SnHgTl2I4 [C2/m] by r2SCAN+rVV10 → volume 37.7 Å³/atom
SrPdPtIn5 [Imm2] by DFT-r2SCAN → volume 23.6 Å³/atom